{"compound": "two-step thermal ALD of PtSi on the Si termination of PtSi(011) (axis convention b < a < c) with the Pt(PF₃)₄ half-cycle followed by the SiH₂I₂ half-cycle", "system": "doses: 10 Pa for 2 s then 100 Pa for 10 s, with 5 s purges", "method": "a mean-field microkinetic model on RPBE//rev-vdW-DF2 (worse than guessing on published processes)", "remark": "this model missed its lab check; growth from the precursor alone may be false; saturation is unsure, as dense layers rebuild the surface; no growth of PtSi; that may be false, as this functional puts deposition too far uphill", "net Pt growth per cycle (400 °C) [atoms/nm²]": 0.00, "net Si growth per cycle (400 °C) [atoms/nm²]": 0.00}